According to HSE06 ΔSCF on r2SCAN+rVV10 geometries, a surface Al atom (bonded to F and 3 N; 1.7 Å below the adsorbate-free surface's top heavy atom) beside intact adsorbed NH3 on AlN(0001) with 3/4 ML of F (1 ML = one per top-layer Al atom) (adsorbed at an areal density of 1.00/nm²) (remark: its lab check passed, but had no case like this; the slab has an unscreened polarization field; the slab's own field lowers the top's lines by roughly 0.55 eV against the substrate's; its calibration, in a metal, may not carry over; a bond of the surface opens) has a core-level Al 2p3/2 binding energy (from the vacuum level of the adsorbate-free surface, calibrated to one measured line) of 79.85 eV.

At the PBEsol ΔSCF on r2SCAN+rVV10 geometries level, a surface Al atom (bonded to F and 2 O, and to C of the adsorbate; 1.0 Å below the adsorbate-free surface's top heavy atom) beside intact adsorbed MgCp2 on F-terminated amorphous Al₂O₃ (7.2 F nm⁻²) (adsorbed at an areal density of 0.90/nm²) (remark: its lab check passed, but had no case like this; one small patch, and a learned potential made the glass; the surface is metastable, as it has a lower form; partly dissociated, with a bond stretched by over 18%; its calibration, in a metal, may not carry over; a bond of the surface opens) shows a core-level Al 2p3/2 binding energy (from the vacuum level of the adsorbate-free surface, calibrated to one measured line) of 80.78 eV.

At the RPBE ΔSCF on r2SCAN+rVV10 geometries level, a surface Al atom (bonded to 8 Al, and to W of the adsorbate; 0.1 Å below the adsorbate-free surface's top heavy atom) beside the adsorbed product of the step WCl4* → WCl3* + Cl* (earlier: WCl5 dissociates at its bond to Cl) on bare Al(111) surface (adsorbed at an areal density of 0.91/nm²) (remark: its lab check passed, but had no case like this; the product may have lower forms) shows a core-level Al 2p3/2 binding energy (from the Fermi level, calibrated to one measured line) of 72.31 eV and a core-level Al 2p3/2 binding-energy shift (relative to the substrate's own line) of -0.33 eV.

According to PBEsol ΔSCF on r2SCAN+rVV10 geometries, an Al atom (bonded to O and 2 C, and to F of the surface) of intact adsorbed AlMe2(OiPr) on monoclinic HfO₂(-111) fluorinated to 18.3 F atoms/nm² (adsorbed at an areal density of 0.76/nm²) (remark: its lab check passed, but had no case like this; the surface is metastable, as it has a lower form; its calibration, in a metal, may not carry over; a bond of the surface opens) has a core-level Al 2p3/2 binding energy (from the vacuum level of the adsorbate-free surface, calibrated to one measured line) of 80.11 eV.

According to RPBE ΔSCF on r2SCAN+rVV10 geometries, an Al atom (bonded to 3 O, and to Cu of the surface) of intact adsorbed Al(OMe)3 on bare Cu(111) surface (adsorbed at an areal density of 1.14/nm²) (remark: its lab check passed, but had no case like this; its calibration, in a metal, may not carry over) has a core-level Al 2p3/2 binding energy (from the Fermi level, calibrated to one measured line) of 72.99 eV.

According to PBEsol ΔSCF on r2SCAN+rVV10 geometries, an Al atom (bonded to 2 C and Cl, and to N of the surface) of intact adsorbed AlMe2Cl on clean cubic TaN(100) in a distorted geometry (adsorbed at an areal density of 0.65/nm²) (remark: its lab check passed, but had no case like this; the thin slab distorts; the surface is metastable, as it has a lower form; the slab is probably too thin, so it may be 0.4 eV off; its calibration, in a metal, may not carry over) has a core-level Al 2p3/2 binding energy (from the Fermi level, calibrated to one measured line) of 73.99 eV.

At the r2SCAN ΔSCF on r2SCAN+rVV10 geometries level, an Al atom (in C5H12AlO; bonded to O and 2 C, and to 2 Ta of the surface) of reacted AlMe2(OiPr) (split into C5H12AlO (on Ta) and H (on Ta)) on bare Ta(110) surface (adsorbed at an areal density of 0.81/nm²) (remark: its lab check passed, but had no case like this; its calibration, in a metal, may not carry over; other products may be lower) shows a core-level Al 2p3/2 binding energy (from the Fermi level, calibrated to one measured line) of 72.86 eV.

At the HSE06 ΔSCF on r2SCAN+rVV10 geometries level, an Al atom (in AlCl; bonded to Cl, and to 3 O of the surface) of the adsorbed product of the step O-H* + O-AlCl2* → (O)2AlCl* + HCl (earlier: AlCl3 monomer binds at O-H and loses Cl as HCl) on α-cristobalite SiO2(101) with 4.9 single silanols per nm² (coverage 0.61 per nm²) (remark: its lab check passed, but had no case like this; its calibration, in a metal, may not carry over; the product may have lower forms) shows a core-level Al 2p3/2 binding energy (from the vacuum level of the adsorbate-free surface, calibrated to one measured line) of 80.84 eV.

At the HSE06 ΔSCF on r2SCAN+rVV10 geometries level, an Al atom (in AlCl2; bonded to 2 Cl, and to 2 O of the surface) of the adsorbed product of the step O-H* + AlCl3 → O-AlCl2* + HCl on hydroxylated (0001) slab of hexagonal La₂O₃ (OH coverage: 10.0 nm⁻²) (adsorbed at an areal density of 0.83/nm²) (remark: its lab check passed, but had no case like this; one of several forms of this termination; the surface is metastable, as it has a lower form; its calibration, in a metal, may not carry over; the product may have lower forms; a little less sure, as it converged slowly) shows a core-level Al 2p3/2 binding energy (from the vacuum level of the adsorbate-free surface, calibrated to one measured line) of 77.81 eV.

At the RPBE ΔSCF on r2SCAN+rVV10 geometries level, an Al atom (in CH3Al; bonded to C, and to 4 Mo of the surface) of reacted AlMeCl2 (split into CH3Al (on Mo) and 2 × Cl (on Mo)) on bare Mo(110) surface (adsorbed at an areal density of 0.89/nm²) (remark: its lab check passed, but had no case like this; its calibration, in a metal, may not carry over; other products may be lower) shows a core-level Al 2p3/2 binding energy (from the Fermi level, calibrated to one measured line) of 72.04 eV.

According to HSE06 ΔSCF on r2SCAN+rVV10 geometries, an Al atom (in CH3Al; bonded to C, and to 3 O of the surface) of the adsorbed product of the step AlMe2* → AlMe* + Me* (earlier: AlMe3 monomer dissociates at its bond to Me) on bare TiO₂ anatase (101) surface (adsorbed at an areal density of 0.86/nm²) (remark: its lab check passed, but had no case like this; its calibration, in a metal, may not carry over; the product may have lower forms) has a core-level Al 2p3/2 binding energy (from the vacuum level of the adsorbate-free surface, calibrated to one measured line) of 79.23 eV.

According to RPBE ΔSCF on r2SCAN+rVV10 geometries, an Al atom (in C2H6Al; bonded to 2 C, and to 2 N of the surface) of the adsorbed product of the step N-H* + AlMe3 → N-AlMe2* + CH4 on (111)-oriented TiN with one NH on every N site of the next growth layer (adsorbed at an areal density of 1.08/nm²) (remark: its lab check passed, but had no case like this; an idealized termination; its calibration, in a metal, may not carry over; the product may have lower forms) has a core-level Al 2p3/2 binding energy (from the Fermi level, calibrated to one measured line) of 73.02 eV.